1. Sr5Pb4 (space group Pnma): r2SCAN average Bader charge of Sr 1.32 e, average Bader charge of Pb -1.66 e